First-principles data

With RPBE, we obtain for nitrogen in the core of the Σ = 19 (116)[11̄0] symmetric tilt CSL boundary in bcc molybdenum (boundary loaded with 1.63 solute atoms per nm²) (remark: the same calculation in r2SCAN missed its lab check) a segregation energy from its most stable site in bulk Mo (negative if bound) (most stable site) of -1.89 eV.